Calculated properties

## W₃Ge₂Si₄ (space group Cm, #8), +2.25% biaxial strain in the (100) plane, other dimensions held
LAK results
remark: doubtful
density of states within about 0.2 eV of the Fermi energy: 0.087 states/eV per atom

## PbO-type FeSe
r2SCAN+rVV10 results
remark: not the ground state; doubtful
density of states within about 0.2 eV of the Fermi energy: 0.698 states/eV per atom
average v_F: 2.638 10⁵ m/s